{"compound": "hydroxylated α-Al2O3(0001), with 15.3 bridging OH per nm²", "system": "reaction O-H* + MoF6 → O-MoF5* + HF (first ligand exchange), 1.37 nm² cell", "method": "rev-vdW-DF2//r2SCAN+rVV10", "remark": "r2SCAN+rVV10 missed its lab check on barriers", "energy barrier measured from an intermediate [eV]": 0.29, "relative energy of the transition state (zero = separated reactants) [eV]": -0.50, "reverse barrier from an intermediate [eV]": 0.74, "overall reaction barrier, maximum energy rise from any state to a subsequent state, including product desorption [eV]": 0.65}
{"compound": "diamond-cubic germanium", "system": "carbon on a lattice site complexed with an oxygen interstitial defect, at the measured lattice, charge 0, atom: Ge with 1 O at 1.77 Å, 1 C at 2.05 Å and 2 Ge at 2.49 Å, 1.8 Å from the defect", "method": "r2SCAN ΔSCF", "remark": "such values missed their lab check; one k-point can split like atoms by about 0.3 eV", "initial-state contribution to the Ge 2p core-level shift relative to the perfect crystal [eV]": 0.20, "core-hole screening component of the germanium 2p XPS chemical shift vs. the defect-free crystal [eV]": 0.35}
{"compound": "CH3CH2CH2CH3 on Si-terminated Mo3Si(110)", "method": "detailed balance with unit sticking on rev-vdW-DF2", "remark": "this method missed its lab check on binding energies", "log10 of the desorption rate constant in s⁻¹ at 200 °C": 11.8, "log10 of the desorption rate constant in s⁻¹ at 300 °C": 12.4, "log10 of the desorption rate constant in s⁻¹ at 400 °C": 12.8}
{"compound": "oxygen vacancy with 2 incorporated hydrogen atoms near the interface of amorphous Al2O3 on amorphous InGa3Zn2O8", "system": "4.9 Å from interface 1 on the amorphous InGa3Zn2O8 side", "method": "HISS", "remark": "one site in one model; the passivant doesn't stay bonded at the defect; not checked against measurements", "E_b relative to 2 free H atoms (positive if bound), E_F at the CBM of a-InGa3Zn2O8 [eV]": 4.31}